Calculated properties

1. BaAl2As2O7 (space group Cm): r2SCAN theoretical least direct gap 4.44 eV
2. VCs4SiP4 (space group P4_2/m): r2SCAN theoretical least direct gap 0.11 eV
3. InAgRb2Cl6 double perovskite: HSE06 theoretical least direct gap 2.33 eV
4. AlFeF6 (space group Fm-3m): r2SCAN+U theoretical least direct gap 4.13 eV
5. Al4ScMn3O12 (space group Im-3): r2SCAN+U theoretical least direct gap 2.97 eV
6. PaLuO4 (space group Pmmn): HSE06 theoretical least direct gap 4.62 eV
7. fergusonite lutetium orthotantalate (space group C2/c): r2SCANh theoretical least direct gap 5.67 eV, density 9.86 g/cm³, energy above competing phases -61 meV/atom; vs experiment: LuTaO4 (phase not stated): density 9.75 g/cm³
8. chromium(III) vanadate (space group Cc): r2SCAN+U theoretical least direct gap 1.10 eV